Computed values

According to r2SCAN, Cu2 F8 Gd1 K1 (I422, No. 97) has an energy of formation of -2.90 eV per atom.